First-principles data

Within HSE06 hybrid DFT, a (10-2)-oriented surface of V3CuO8 (space group P-1, No. 2) (outermost layer O, subsurface O, from the bulk band edges) is found to have an ionization potential of 8.48 eV.

Within HSE06 hybrid DFT, the (101) surface of Ga4SnSb2Se (space group I-42m) (ending in Sb over Ga and Sn, from the bulk band edges) is found to have an ionization potential of 4.81 eV.

Within HSE06 hybrid DFT, a (001)-oriented surface of bismuth niobate (BiNbO4) (space group P-1, No. 2) (outermost layer O, subsurface Bi, from the bulk band edges) is found to have an ionization potential of 7.51 eV.

The (10-10) surface of Cd2TeSe (space group P3m1) (ending in CdSe over CdTe, from the bulk band edges) was studied in r2SCAN+rVV10, where its ionization potential equals 5.53 eV.

A (01-12)-oriented surface of huntite-type yttrium gallium borate (outermost layer O, subsurface YBO (out of YGaB2O2) and O, from the bulk band edges) was studied in r2SCAN meta-GGA, where its ionization potential equals 7.40 eV.

Within r2SCAN+U, a (112)-oriented surface of VZrO4 (space group I41/a, No. 88) (outermost layer O, subsurface 2 O, from the bulk band edges) is found to have an ionization potential of 5.79 eV.

A (001)-oriented surface of Ta3BiO9 (space group P21/m, No. 11) (outermost layer 2 O, subsurface Bi, from the bulk band edges) was studied in HSE06 hybrid DFT, where its ionization potential equals 7.48 eV.

Within r2SCAN+U, a (0001)-oriented surface of BaNi2As2O8 (space group R-3, No. 148) (outermost layer half a plane of Ba, subsurface O, from the bulk band edges) is found to have an ionization potential of 5.21 eV.